First-principles data

[rVV10] monoclinic C10H4N4S4 (space group P2_1/c), at 6 GPa: conduction-band effective mass = 2.30 mₑ
[r²SCAN+D4] monoclinic C8H2F4Se4 (space group C2/m), at 4.5 GPa: conduction-band effective mass = 1.67 mₑ
[mBEEF] tetragonal Cs2SnCl5Br (space group I4mm), on the lattice of Cs2GeCl5Br: conduction-band effective mass = 0.62 mₑ
[GGA-PBEsol] triclinic ordered Al0.25Ga0.75P0.25As0.5Sb0.25 (space group P1) (remark: doubtful): conduction-band effective mass = 0.07 mₑ
[rev-vdW-DF2] InGa3Se4 (space group R3m), on the lattice of InGa3S4: conduction-band effective mass = 0.27 mₑ
[GGA-PBEsol] monoclinic Li4Pb2S5O (space group Cm): conduction-band effective mass = 0.23 mₑ
[r²SCAN] monoclinic LaY3Ge2Mo2O16 (space group C2) (remark: doubtful): conduction-band effective mass = 2.37 mₑ
[GGA-PBEsol] HgMg4Se2Te3 (space group R3m), +1.6% uniaxial strain along [11-20], other dimensions held: conduction-band effective mass = 0.10 mₑ
[PBEsol+D3(BJ)] tetragonal CO2 (carbon dioxide) (space group P4_2/mnm): conduction-band effective mass = 1.32 mₑ
[HSE06+D3] NaGaSe2 (space group Ibam): conduction-band effective mass = 0.33 mₑ
[HSE06+D3] C12H4F4Cl2O2 (space group P-1): conduction-band effective mass = 2.87 mₑ
[SCAN] rhombohedral ordered In0.2Al0.8As0.8Sb0.2 (space group R3m), +0.5% biaxial strain in the (0001) plane: conduction-band effective mass = 0.10 mₑ
[GGA-PBEsol] monoclinic BaSiP2O8 (space group C2/m), -1.6% biaxial strain in the (001) plane: conduction-band effective mass = 0.51 mₑ
[r²SCAN] tetragonal ordered Ba0.5Ca0.5AgTeF (space group P4mm): conduction-band effective mass = 0.27 mₑ
[PBEsol+D3(BJ)] orthorhombic ZnGaF5 (space group Immm), +1.5% uniaxial strain along [100]: conduction-band effective mass = 0.42 mₑ
[r²SCAN] monoclinic CdCl3 (space group C2) (remark: doubtful: it relaxed to a cell whose proportions differ from the given one's by over 8%): conduction-band effective mass = 1.73 mₑ
[r²SCAN] tetragonal Ba3ZnP2O (space group P4/mmm), at 4.5 GPa (remark: doubtful): conduction-band effective mass = 0.43 mₑ
[r²SCAN+D3(BJ)] triclinic C14H4S12 (space group P-1): conduction-band effective mass = 2.49 mₑ
[GLLB-SC] orthorhombic Nb2MoO8 (space group Cmm2), at 5 GPa (remark: doubtful: the result may have an error that comes from the set-up or the analysis): conduction-band effective mass = 2.52 mₑ
[BLYP] monoclinic LuBiH2O2S2 (space group Pm), on the lattice of YLuH2O2S2: conduction-band effective mass = 0.45 mₑ
[HSE06+D3(BJ)] hexagonal ordered In0.5Ga0.5Se0.5Te0.5 (space group P-6m2): conduction-band effective mass = 0.10 mₑ
[rev-vdW-DF2] monoclinic SrGe2I6 (space group C2/m), +2% biaxial strain in the (001) plane: conduction-band effective mass = 0.50 mₑ
[mBEEF] dimorphite (tetraarsenic trisulfide), +1% biaxial strain in the (001) plane, other dimensions held: conduction-band effective mass = 1.30 mₑ
[r²SCAN] rhombohedral Ba2LaBiO6 (space group R-3): conduction-band effective mass = 0.53 mₑ
[r²SCAN+D3(BJ)] beta-vanadium pentoxide, +2% uniaxial strain along [010] (remark: doubtful: the result may have an error that comes from the set-up or the analysis): conduction-band effective mass = 1.15 mₑ
[MGGAC] cubic Au2MoO4 (space group Fd-3m): conduction-band effective mass = 1.24 mₑ
[DFT-LDA] triclinic C10H6F6N2O2 (space group P-1), at 4 GPa: conduction-band effective mass = 1.72 mₑ
[vdW-DF-cx] NaHCl2 (space group Pnnm), +4.5% uniaxial strain along [010]: conduction-band effective mass = 0.43 mₑ
[r²SCAN] cubic PbSiCl6 (space group Fm-3m): conduction-band effective mass = 0.34 mₑ
[optB88-vdW] trigonal ordered In0.625Ga0.375Se0.875S0.125 (space group P3m1): conduction-band effective mass = 0.14 mₑ
[r²SCAN] orthorhombic ordered Cu2CdSi0.5Ge0.5S4 (space group Amm2), on the lattice of Cu4Zn2SiGeS8: conduction-band effective mass = 0.22 mₑ
[r²SCAN+D3(BJ)] orthorhombic ordered W0.75Mo0.25S2 (space group Imm2), at 4 GPa (remark: doubtful): conduction-band effective mass = 0.52 mₑ